Q: What does r²SCAN+rVV10 give for the reaction Zr-O + H2O → Zr-OH + H-O of one molecule with one Zr-O bond in ZrO<sub>2</sub> glass (bond selected as typical, Zr–O distance 2.05 Å, first shell of 6 O for the attacked Zr and 3 Zr for the leaving O, Zr–O–Zr angles involving the bond 99°, 125°) (remark: barely checked against measurements; a learned potential made the glass; other bonds change too; probably about 0.2 eV too low, to judge by coupled cluster on molecules; the search is unsure in glasses with a metal; includes the molecule's move from another atom, where it may react more easily; the attacked bond doesn't fully break)?
A: The activation barrier (from the molecule's lowest state beside the bond) is 0.89 eV.

Task: estimate the HSE06-D3(BJ)//r²SCAN+rVV10 result for the reaction Ru(CO)3(tmm·H)* + H2 → RuH(CO)3* + tmm·H2 on a-TiO<sub>2</sub> with chemisorbed Ru(CO)<sub>3</sub>(tmm·H) (OH: 4.1 nm⁻², bound through O, formed from Ru(tmm)(CO)<sub>3</sub> + O-H*) (1.46 nm² surface unit cell) (remark: not checked against measurements; one patch of a glass that a learned potential made).
Answer: activation barrier (from the adsorbed state) 1.30 eV, transition-state energy (relative to the separated reactants) 1.20 eV, reaction energy (from the separated reactants to the adsorbed products) -0.86 eV, reaction energy (from the separated reactants to the separated products) 0.69 eV, reaction energy (from the separated reactants to the separated products, with the surface annealed) 0.28 eV and desorption energy of the gaseous product 1.56 eV

Q: What does rev-vdW-DF2//r²SCAN+rVV10 give for the reaction O-H* + O-SiCl3* → (O)2SiCl2* + HCl (later ligand exchange; following O-H* + SiCl4 → O-SiCl3* + HCl; the grafted Si is bonded to one O of the surface) on hydroxyl-terminated α-Al<sub>2</sub>O<sub>3</sub>(0001), 15.3 bridging OH per nm² (surface cell area 1.37 nm²) (remark: r2SCAN+rVV10 missed its lab check on barriers)?
A: The activation barrier is 0.58 eV, the reverse barrier (from the adsorbed products) is 0.28 eV and the overall barrier (largest rise from any state to a later one, desorption included) is 0.80 eV.

Q: What does rev-vdW-DF2//r²SCAN+rVV10 give for the etch step *Cu + *Cl → CuCl(g) (the Cu is an adatom, and takes Cl from the terrace) on Cl-covered Cu(100) (1.0 Cl atoms per nm² on the terrace) (surface unit cell of 1.01 nm²) (remark: not checked against measurements; a higher saddle may lie on the way)?
A: The activation barrier is 0.21 eV, the reverse barrier (from the adsorbed products) is 0.10 eV and the overall barrier (largest rise from any state to a later one, desorption included) is 2.81 eV.